DFT results

Calculations on AlCuCoTi (space group #216) with HSE06 yield a C44 of 100.4 GPa, a Voigt-Reuss-Hill Poisson ratio ν_VRH of 0.338, a longitudinal sound velocity vl (polycrystalline) of 6.297 km s⁻¹, a polycrystalline transverse sound velocity of 3.119 km s⁻¹ and an elastic Debye temperature θD of 447.0 K.

Calculations on MoNb2HfC4 (space group #12) (uniaxial [001] strain of -0.75%) with MS-PBEl yield a density of electronic states g(E) within roughly 0.2 eV on either side of the Fermi level of 0.411 states/eV per atom, an energy relative to the unstrained structure of 0.825 meV/atom and a uniaxial stress (tension positive) of -3.014 GPa.

Calculations on Sn3Au6In2Sr4Ge5 (space group #42) with rVV10 yield a density of electronic states g(E) within roughly 0.4 eV on either side of the Fermi level of 0.305 states/eV per atom.

Calculations on Cu3SbS4 (space group #215) (-3% biaxial strain parallel to (110)) with r2SCAN (remark: doubtful) yield a longest S bond length in the first coordination shell of 2.455 Å.